Computed values

Formula, Space group, Theory, Remark, TO phonon wavenumber at the Brillouin zone centre [cm⁻¹], experiment
tetragonal ZnF2, -, revPBE, the highest polar mode's, 323, -
wurtzite CdSe, "P6_3mc, No. 186", PBEsol, the highest polar mode's, 169, "zone-centre TO phonon 171 cm⁻¹ (wurtzite, A1, Raman spectroscopy)"
zinc blende GaP, -, HSEsol, -, 371, zone-centre TO phonon 367 cm⁻¹ (300 K)
cubic perovskite TaKO3, -, vdW-DF-cx, the highest polar mode's, 532, -
rock-salt SrO, Fm-3m, r2SCANh, -, 218, zone-centre TO phonon 229 cm⁻¹
MnBaO3, "P6_3mc, No. 186", LDA, the highest polar mode's, 624, -
orthorhombic PdSe2, Pbca, HSEsol, the highest polar mode's, 274, -
stibnite-type Bi2S3, -, r2SCANh, the highest polar mode's, 313, -